BCl3(ads) on clean Cu(110), coverage 0.93 per nm², intact by vdW-DF2 → shortest B(adsorbate)-Cu(surface) bond length 2.13 angstrom